DFT results

| compound | symmetry | case | functional | result |
|---|---|---|---|---|
| Ta7Mo | Cmmm | -1.6% biaxial strain in the (010) plane | vdW-DF2 | DOS within ~0.2 eV of EF 1.179 states/eV per atom |
| hexagonal La2Cu2SbP | P-6m2 | - | hybrid DFT (HSE06) | DOS within ~0.2 eV of EF 0.641 states/eV per atom |
| hexagonal ZnAl2B6 | P6/mmm | - | DFT (LDA) | DOS within ~0.2 eV of EF 0.104 states/eV per atom |
| Au4Ag3 | I4/mmm | - | DFT (LDA) | DOS within ~0.2 eV of EF 0.308 states/eV per atom |
| WMo2 | Cmme | - | DFT (LDA) | DOS within ~0.2 eV of EF 0.590 states/eV per atom |
| rhombohedral Sc2NiZn3 | R-3m | - | DFT-PBEsol | DOS within ~0.2 eV of EF 0.724 states/eV per atom; Hill shear modulus 54.23 GPa; aggregate Young's modulus Y (VRH) 139.3 GPa; elastic stiffness coefficient c11 173.6 GPa; elastic stiffness coefficient c12 80.93 GPa; elastic stiffness coefficient c13 67.07 GPa |
| cubic ScHfIrAg | F-43m | - | rSCAN | DOS within ~0.2 eV of EF 0.696 states/eV per atom; mean carrier speed at the Fermi energy 3.970 10⁵ m/s |
| monoclinic Ti4MoWC4 | Pm | - | DFT-PBEsol | DOS within ~0.2 eV of EF 0.384 states/eV per atom |